InGaZnO₄ (P2/m), (Li(Zn)–N(O)) defect complex, Ga and Zn ordered in rows, charge -1, spin 1/2, on the O site with 2 Ga and 2 Zn at a mean 2.03 Å, about Cs symmetry, nucleus: Zn with 1 N at 1.96 Å and 3 O at 1.98 to 2.05 Å, 1.96 Å from the atom with the most spin / r²SCAN on HSE06 geometries (remark: the isotropic part lacks core polarization) / isotropic ⁶⁷Zn hyperfine coupling a: -29.8 MHz / axial ⁶⁷Zn hyperfine coupling b (A∥ = a + 2b): -1.56 MHz